Computed values

Q: What does PET-MAD-S 1.6 (machine-learned potential) give for SrZn2F6 [P-31m] (-1% uniaxial strain along [1-100])?
A: The strain energy per atom is 0.270 meV per atom and the longitudinal stress in uniaxial tension (+) or compression (−) is -0.606 GPa.